DFT-LDA run on orthorhombic U2CrN3(010) surface (Immm), 5.5 Å film finished: work function Φ = 2.97 eV
DFT (PBEsol) run on HfTiNiSi2 (Pmc21) finished: volume per atom = 14.5 Å³ per atom
DFT-LDA run on trigonal BaV2CoO8(10-10) surface (P-3), 4.5 Å film finished: electron affinity (EA) = 7.00 eV
EAM (force field) run on L12 AgCu3 (Pm-3m) finished: lowest optical phonon frequency at Γ (imaginary shown as negative) = 128.4 cm^-1